Compound & Case & Method & Remark & Energy relative to the polar form [meV per 5-atom cell] \\
\hline
monolayer AlInS$_3$ in the α-In$_2$Se$_3$ structure with atomic sequence S–Al–S–In–S from bottom to top & AbCaB phase, octahedral–octahedral, middle anion central, in-plane lattice held at the polar value, zero at the polar form with the fourfold cation beneath & PBEsol & not checked against measurements & 168.83 \\
α-In$_2$Se$_3$-type monolayer of Al$_2$SeTe$_2$ (Te-Al-Se-Al-Te from the bottom) & in a form with both metals fourfold, on its own relaxed lattice & PBEsol & not checked against measurements; the gap closes away from the polar form, so it's sensitive to the k-mesh & 185.53 \\